Simulation summary

- Mg<sub>2</sub>GeO<sub>4</sub> (magnesium orthogermanate) (Pnma), aluminum-on-magnesium substitution (Al<sub>Mg</sub>), Wyckoff 4c, x = 0.22, y = 0.25, z = 0.49: r2SCAN with HSE06 band edges (remark: further charges may be stable) unpaired electrons (charge +1) 0.00, unpaired electrons (charge 0) 1
- leiteite (zinc metaarsenite), antisite zinc on the arsenic sublattice (Zn<sub>As</sub>), crystallographic site 4e, x/a = 0.01, y/b = 0.73, z/c = 0.09: r2SCAN+rVV10 with HSE06 band edges (remark: further charges may be stable) unpaired electrons (charge 0) 1, unpaired electrons (charge -1) 0.00
- ZnAl2Se4 (I-4), Li on Zn's site: r2SCAN with HSE06 band edges (remark: further charges may be stable) unpaired electrons (charge 0) 1, unpaired electrons (charge -1) 0.00
- Ba2MgMoO6 (Fm-3m), Nb on Mo's site: r2SCAN with HSE06 band edges (remark: further charges may be stable) unpaired electrons (charge 0) 1, unpaired electrons (charge -1) 0.00
- Ba<sub>3</sub>Hf<sub>2</sub>O<sub>7</sub> (I4/mmm), barium vacancy (V<sub>Ba</sub>), crystallographic site 4e, x/a = 0, y/b = 0, z/c = 0.19: r2SCAN with HSE06 band edges unpaired electrons (charge -1) 1, unpaired electrons (charge -2) 0.00
- cuprite (cuprous oxide), manganese-on-copper substitution (Mn<sub>Cu</sub>): r2SCAN with HSE06 band edges (remark: further charges may be stable) unpaired electrons (charge +1) 5, unpaired electrons (charge 0) 4
- BaSi<sub>2</sub>O<sub>2</sub>N<sub>2</sub> (Pbcn), carbon-on-nitrogen substitution (C<sub>N</sub>): r2SCAN with HSE06 band edges unpaired electrons (charge +1) 0.00, unpaired electrons (charge 0) 1, unpaired electrons (charge -1) 0.00
- Na<sub>4</sub>MgTeO<sub>6</sub> (C2), aluminum-on-magnesium substitution (Al<sub>Mg</sub>): r2SCAN with HSE06 band edges (remark: further charges may be stable) unpaired electrons (charge +1) 0.00, unpaired electrons (charge 0) 1
- sulvanite Cu<sub>3</sub>VS<sub>4</sub>, silicon-on-vanadium substitution (Si<sub>V</sub>): r2SCAN with HSE06 band edges unpaired electrons (charge 0) 1, unpaired electrons (charge -1) 0.00
- LiNbO3-type ZnTiO3 (R3c), O vacancy: r2SCAN with HSE06 band edges unpaired electrons (charge +2) 0.00, unpaired electrons (charge 0) 0.00, unpaired electrons (charge -1) 1
- ThRb2F6 (P-62m, No. 189), vacant rubidium site (Va_{Rb}): r2SCAN with HSE06 band edges (remark: further charges may be stable) unpaired electrons (charge 0) 1, unpaired electrons (charge -1) 0.00
- alpha-beryllium chloride, beryllium vacancy (V<sub>Be</sub>): r2SCAN+rVV10 with HSE06 band edges unpaired electrons (charge +1) 1, unpaired electrons (charge 0) 0.00, unpaired electrons (charge -1) 1, unpaired electrons (charge -2) 0.00
- RuMo<sub>2</sub>Se<sub>4</sub> (P-1), nitrogen-on-selenium substitution (N<sub>Se</sub>), crystallographic site 2i, (x, y, z) = (0.37, 0.63, 0.27): r2SCAN with HSE06 band edges (remark: further charges may be stable) unpaired electrons (charge 0) 1, unpaired electrons (charge -1) 0.00
- Er<sub>2</sub>HfS<sub>5</sub> (Pnma), niobium-on-hafnium substitution (Nb<sub>Hf</sub>): r2SCAN with HSE06 band edges unpaired electrons (charge +1) 0.00, unpaired electrons (charge 0) 1, unpaired electrons (charge -1) 2
- AlSiO<sub>3</sub> (P-31m), carbon-on-oxygen substitution (C<sub>O</sub>): r2SCAN with HSE06 band edges unpaired electrons (charge +2) 0.00, unpaired electrons (charge +1) 1, unpaired electrons (charge 0) 0.00, unpaired electrons (charge -1) 1, unpaired electrons (charge -2) 0.00
- NaPr(SeO<sub>4</sub>)<sub>2</sub> (P-1), nitrogen-on-oxygen substitution (N<sub>O</sub>), crystallographic site 2i, (x, y, z) = (0.27, 0.8, 0.98): r2SCAN with HSE06 band edges (remark: further charges may be stable) unpaired electrons (charge +3) 0.00, unpaired electrons (charge +1) 0.00, unpaired electrons (charge 0) 1, unpaired electrons (charge -1) 0.00
- PdGeSeS<sub>2</sub> (C2/m), sulfur vacancy (V<sub>S</sub>), crystallographic site 4i, (x, y, z) = (0.13, 0, 0.96): r2SCAN+rVV10 with HSE06 band edges unpaired electrons (charge +2) 0.00, unpaired electrons (charge 0) 0.00, unpaired electrons (charge -1) 1, unpaired electrons (charge -2) 0.00
- ZnC<sub>2</sub>O<sub>4</sub> (zinc oxalate) (P2<sub>1</sub>/c), oxygen vacancy (V<sub>O</sub>), crystallographic site 4e, x/a = 0.36, y/b = 0.71, z/c = 0.64: r2SCAN with HSE06 band edges (remark: further charges may be stable) unpaired electrons (charge +2) 0.00, unpaired electrons (charge 0) 0.00, unpaired electrons (charge -1) 1, unpaired electrons (charge -2) 2
- TmMoO<sub>4</sub>F (C2/m), chlorine-on-oxygen substitution (Cl<sub>O</sub>), crystallographic site 4i, (x, y, z) = (0.26, 0, 0.45): r2SCAN with HSE06 band edges unpaired electrons (charge +1) 0.00, unpaired electrons (charge 0) 1
- Sr4Zr3TiO12 (P-1), Zr on Sr's site, site 2i at 0.5 0.98 0.74: r2SCAN with HSE06 band edges (remark: further charges may be stable) unpaired electrons (charge +2) 0.00, unpaired electrons (charge +1) 1
- BeZnSi<sub>2</sub>As<sub>4</sub> (I-4), silicon vacancy (V<sub>Si</sub>), at (0, 0, 0.5) on the 2b Wyckoff position: r2SCAN with HSE06 band edges (remark: further charges may be stable) unpaired electrons (charge +2) 0.00, unpaired electrons (charge +1) 1, unpaired electrons (charge 0) 0.00, unpaired electrons (charge -2) 2, unpaired electrons (charge -3) 1
- wurtzite GaN (P63mc), Ni on Ga's site: r2SCAN with HSE06 band edges (remark: further charges may be stable) unpaired electrons (charge 0) 3, unpaired electrons (charge -1) 2
- CdZn<sub>4</sub>Se<sub>4</sub>S (Imm2), cadmium vacancy (V<sub>Cd</sub>): r2SCAN with HSE06 band edges (remark: further charges may be stable) unpaired electrons (charge +2) 0.00, unpaired electrons (charge -1) 1, unpaired electrons (charge -2) 0.00
- Ba4Sb6O19 (I23), Sb vacancy: r2SCAN with HSE06 band edges unpaired electrons (charge -1) 0.00, unpaired electrons (charge -3) 0.00, unpaired electrons (charge -4) 1, unpaired electrons (charge -5) 0.00
- Nb<sub>2</sub>O<sub>2</sub>(SO<sub>4</sub>)<sub>3</sub> (Pna2<sub>1</sub>), nitrogen-on-oxygen substitution (N<sub>O</sub>), 4a site at (0.21, 0.47, 0.04): r2SCAN with HSE06 band edges (remark: further charges may be stable) unpaired electrons (charge +3) 0.00, unpaired electrons (charge +2) 1, unpaired electrons (charge 0) 1, unpaired electrons (charge -1) 0.00
- CuAlGeS4 (I-4), Al on Ge's site: r2SCAN with HSE06 band edges (remark: further charges may be stable) unpaired electrons (charge 0) 1, unpaired electrons (charge -1) 0.00
- CaZrSi2O7 (C2), Li on Ca's site: r2SCAN with HSE06 band edges (remark: further charges may be stable) unpaired electrons (charge 0) 1, unpaired electrons (charge -1) 0.00
- P<sub>2</sub>N<sub>6</sub>H<sub>10</sub>S (P2<sub>1</sub>/c), nitrogen vacancy (V<sub>N</sub>), crystallographic site 4e, x/a = 0.17, y/b = 0.62, z/c = 0.68: r2SCAN+rVV10 with HSE06 band edges (remark: further charges may be stable) unpaired electrons (charge +1) 0.00, unpaired electrons (charge 0) 1, unpaired electrons (charge -1) 0.00
- K<sub>3</sub>(SeO<sub>4</sub>)F (I4/mcm), oxygen self-interstitial (O<sub>i</sub>): r2SCAN with HSE06 band edges unpaired electrons (charge +1) 1, unpaired electrons (charge 0) 0.00, unpaired electrons (charge -1) 1, unpaired electrons (charge -2) 0.00
- Cu3P4S3Br3 (Pnma), Se on Br's site, site 8d at 0.2 0.05 0.84: r2SCAN with HSE06 band edges (remark: further charges may be stable) unpaired electrons (charge 0) 1, unpaired electrons (charge -1) 0.00
- chalcopyrite copper indium telluride, antisite indium on the tellurium sublattice (In<sub>Te</sub>): r2SCAN+rVV10 with HSE06 band edges (remark: further charges may be stable) unpaired electrons (charge 0) 1, unpaired electrons (charge -1) 0.00
- Li<sub>8</sub>TaNb<sub>7</sub>O<sub>24</sub> (R3), titanium-on-tantalum substitution (Ti<sub>Ta</sub>): r2SCAN with HSE06 band edges (remark: further charges may be stable) unpaired electrons (charge +3) 0.00, unpaired electrons (charge +2) 1, unpaired electrons (charge -1) 0.00